Simulation summary

[HSE06] phosphorus vacancy in the vicinity of the interface between a pseudomorphic In₀.₅Ga₀.₅As layer and InP(001), 5.2 Å from interface 1 on the InP side, site with 4 In neighbors (remark: one site in one model; this method missed its lab check): 115In isotropic hyperfine interaction at the main spin-bearing atom, charge state +2 = 336.5 MHz